a-Ta2O5 (4.7 OH/nm²), trichloro(cyclopentadienyl)hafnium adsorbed, slab cell with a surface area of 1.27 nm² / HSE06-D3(BJ)//r2SCAN+rVV10 (remark: not checked against measurements; includes a surface proton's move; one patch of a glass that a learned potential made; the slab has a lower form) / adsorption energy of the intact molecule, negative when bound: -2.22 eV
gaseous NI2, name: nitrogen diiodide / ωB97M-V//ωB97X-D3(BJ) (remark: not checked against measurements; a ground state's spin is unsure) / IP_ad: 8.93 eV
Hf0.5Zr0.5O2 in the monoclinic P21/c phase with cation-site fractions of 12.5% Y and 6.25% Ge and a compensating O-site vacancy fraction of 3.12%, zero external stress, random alloy modelled by one Hf13Zr13Y4Ge2O62 SQS / HSE06 / mean static k value at fixed strain: 17.6 / lowest principal clamped static permittivity ε^S: 15.4 / intermediate principal static dielectric constant at constant strain: 18.1 / maximum principal value of the clamped static dielectric tensor (constant strain): 19.5
gas-phase reaction SiCl4 + H2O → SiCl3(OH) + HCl / ωB97M-V//PBE0-D3(BJ) in PySCF / enthalpy change of the reaction at 298 K: -21.0 kJ mol⁻¹
the gas-phase dissociative ionization e⁻ + ZrCl3(acac) → ZrCl3⁺ + acac + 2 e⁻, acac: acetylacetonato / r2SCAN-D4//ωB97X-D3(BJ) (remark: not checked against measurements) / reaction threshold energy from thermochemistry at 0 K: 12.88 eV
α-quartz SiO2(0001) with 9.7 geminal silanols per nm², etch step (*O)2Si(OH)2 + HCOOH(g) → (*O)Si(OCHO)(OH)2 + *OH (HCOOH breaking the Si-O back bond), 1.44 nm² cell / RPBE//r2SCAN+rVV10 (remark: not checked against measurements) / E_ads = E(surface + reactant) − E(surface) − E(reactant): -0.27 eV / energy change on forming the product from the separated reactants: 1.92 eV / ΔEr for the best of the sites examined (separated reactants to product): 0.80 eV
delafossite CoPdO2, relaxed using the r2SCAN functional / PBEsol + Boltzmann transport with a constant mean free path (remark: not checked against measurements) / [ρ(B) − ρ(0)]/ρ(0) (orbital, B ⊥ J, mean of three axes, Bλ = 100 T nm): 0.36 % / [ρ(B) − ρ(0)]/ρ(0) (orbital, B ⊥ J, mean of three axes, Bλ = 1000 T nm): 21 % / orbital Δρ/ρ (B ∥ I, three-axis average, Bℓ = 100 T nm): 0.091 % / orbital Δρ/ρ (B ∥ I, three-axis average, Bℓ = 1000 T nm): 6.6 %
rutile SnO2, C_Sn, charge state 0, optimized geometry with off-center C, similar to an interstitial-vacancy complex / HSE06 / C–O distance for the 2 nearest O atoms among the neighbors of C and of its initial site: 1.29 Å / k_stretch(C–O) for the 2 nearest O neighbouring C or its starting site: 32.1 eV/Å² / distance r(C–O) to the 3rd nearest of the O atoms adjacent to C or to its site before relaxation: 1.30 Å / C–O bond-stretching force constant (3rd closest O atom among the neighbours of C and of its original site): 28.6 eV/Å² / C–O distance (4th to 5th nearest O among the neighbors of C and of its initial site): 2.92 Å / C–O bond-stretching force constant (4th to 5th closest O atoms among the neighbours of C and of its original site): -0.8 eV/Å²
BAs in F-43m, in shear on (111) along [11-2], other stresses relaxed / RPBE / true shear stress τ at γ = 1.4%: 1.53 GPa / true shear stress τ at γ = 3.5%: 3.73 GPa / true shear stress τ at γ = 7%: 7.09 GPa / true shear stress τ at γ = 10.5%: 10.0 GPa / true shear stress τ at γ = 14%: 12.4 GPa / true shear stress τ at γ = 17.5%: 14.2 GPa
O interstitial at the asymmetric 77° (9 -5 -4 -3)/(-3 8 -5 -7) grain boundary in hcp Ru, rank 60 among 116 sites, lowest MLIP energy first, solute density 1.09 nm⁻² / r2SCAN + Landauer transport (remark: this method missed its lab check on pure metals' clean boundaries) / impurity-induced excess boundary resistance (resistance × area): 0.093 fΩ m² / specific resistance: 0.797 fΩ m² / mean electron reflection probability for incidence from the (9 -5 -4 -3) grain: 54.2 % / mean electron reflection probability for incidence from the (-3 8 -5 -7) grain: 57.6 % / Landauer–Büttiker conductance per unit area: 0.7017 ×10¹⁵ S/m²
the reaction MoO((CH3)3CN)* → MoO* + (CH3)3CN* on Mo(321) / RPBE//rev-vdW-DF2 (remark: this method puts whole depositions too far uphill) / ΔE of reaction with adsorbates at infinite separation: -0.21 eV
the gas-phase dissociation AgCl(CNMe) → AgCl + CNMe, CNMe: methyl isocyanide / CCSD(T)//ωB97X-D3(BJ) (remark: not checked against measurements) / BDE(0 K): 1.71 eV
C15 YIr2 in Fd-3m, r2SCAN structure / LAK / average carrier speed at the Fermi level: 3.12 ×10⁵ m/s
borophosphosilicate glass with three B and two P to 14 Si (modelled as Si28B6P4O75), reaction B-O + H2 → B-H + H-O of one molecule with one B-O bond, at one 1.37 Å bond picked for a low transition state, with the attacked B bonded to 3 O, and the leaving O to 1 B and 1 Si at an angle of 129° to the bond / rev-vdW-DF2 on r2SCAN+rVV10 geometries (remark: not checked against measurements; the glass is a bond-switching model) / pre-reaction complex (PRC) formation energy from the free gas molecule and the empty glass host: 0.47 eV
β-Si3N4(0001) with 6.0 Si-H/nm² and 6.0 NH/nm², reaction Si-H* + SiMe3(NMe2) → Si-SiMe3* + HNMe2 (SiMe3(NMe2) = (dimethylamino)trimethylsilane), slab cell with a surface area of 1.50 nm² / ωB97M-V//r2SCAN+rVV10 (remark: not checked against measurements) / energy of the adsorbed products relative to the separated reactants: 0.05 eV / overall energy change of reaction from isolated reactants to isolated products: 0.55 eV / desorption energy of the gaseous by-product: 0.50 eV
pristine TiN (100) facet, C atom (in C3H5O2; bonded to 2 H and 2 C) of reacted EtCOOH (split into C3H5O2 (on Ti) and H (on Ti)), coverage 0.86 × 10¹⁴ cm⁻² / r2SCAN ΔSCF on r2SCAN+rVV10 geometries (remark: not checked against measurements; other products may be lower; the hole is probably overscreened in this small cell; a charge-transfer final state, so the main line may lie higher) / core-level C 1s binding-energy shift (relative to C bonded to 2 H and 2 C in gaseous EtCOOH, after adding the adsorbate-free surface's work function): -2.46 eV / final-state (screening) part of the C 1s shift (relative to C bonded to 2 H and 2 C in gaseous EtCOOH, after adding the adsorbate-free surface's work function): -1.53 eV
gas-phase reaction MoCl5 + Si(NH2)(OSiH3)3 → Mo(NHSi(OSiH3)3)Cl4 + HCl, second reactant: a molecular model of an amino group on oxide; surface modeled: silicon oxynitride / ωB97M-V//ωB97X-D3(BJ) (remark: not checked against measurements) / ΔH‡(298 K) relative to separated reactants on the doublet surface: 5.4 kJ mol⁻¹
Ni at the Ru(0001)/TiN(111) coincidence interface with Ti-terminated TiN, one solute per 1.01 nm² of interface, lattice-matched at 16:13 surface cells with a 13.9° twist, mismatch strain of 0.3% and 0.3% taken up by TiN / r²SCAN (remark: this method missed its lab check; an idealized interface, with no sites tried inside the TiN; the conductor would break within itself first) / ΔW_sep per solute atom (Rice-Wang), solute on the TiN fracture surface, negative for embrittlement: 0.37 eV / ΔW_sep (solute on the TiN fracture surface): 0.06 J/m²
gas-phase reaction Zn(NEtMe)2 + NH3 → Zn(NH2)(NEtMe) + HNEtMe / PBE0-D3(BJ) / magnitude of the imaginary frequency at the transition state: 1313 1/cm / transition-state N-H bond length (bond being broken): 1.281 Å / transition-state Zn-N bond length (bond being broken): 2.013 Å / TS N-H bond distance (bond being made): 1.336 Å / TS Zn-N bond distance (bond being made): 2.030 Å
gaseous ZnCp⁺, singlet, cation of: (cyclopentadienyl)zinc / ωB97X-D3(BJ) / Hirshfeld atomic charge of Zn: 0.86 e / Hirshfeld partial charge on the cyclopentadienyl (Cp) ligand: 0.14 e
gaseous BH(OEt)⁻, singlet, anion of: ethoxohydridoboron / ωB97X-D3(BJ) / zero point energy (ZPE): 2.171 eV
pristine GaAs(001) c(4×4)β, reaction 2 As (top layer) → As2(g) + a dimer vacancy (desorption of a group V dimer) at the two atoms of one dimer (bare As and bare As), at the center dimer of a dimer block, 1.28 nm² supercell / RPBE//r2SCAN+rVV10 (remark: not checked against measurements; for the first to leave a perfect terrace; no saddle was found) / barrier height: 3.61 eV
clean Si(001)-2×1, band of the Si-Si stretch of SiH3 bonded to Si (one mode per cell) at the reacting site after the step Si2H6(g) → Si2H5* + H* (at neighbouring atoms of two dimers in one row (bare Si and bare Ge)), 2.4 nm² cell / r2SCAN+rVV10 (remark: the product may have lower forms) / ⟨d⟩ of the stretching bonds: 2.336 Å / bond-projected interatomic force constant in Cartesian coordinates: 9.5 eV/Å² / fraction of the band's vibrational character from the assigned motion: 78 %
amorphous multicomponent oxide with In, Ga and Zn cations in a mole ratio of 3:1:2, Zn atom (bonded to 4 O; to 5 O without the defect; 3.61 Å from the defect) at an O vacancy holding one H (charge -1; as H on metal; the missing O was bonded to 2 In, 1 Ga and 1 Zn; nearest metals Zn at 1.9 Å, Ga at 2.0 Å, In at 2.1 Å, In at 2.4 Å and Ga at 3.4 Å) / r²SCAN (remark: such values missed their lab check; a learned potential made the glass; it may ionize in a larger cell; metals trap two of the electrons, and in HSE06 such forms are almost never as stable as charge +1) / C_Q(⁶⁷Zn): 18.8 MHz / asymmetry parameter η of the electric field gradient tensor: 0.35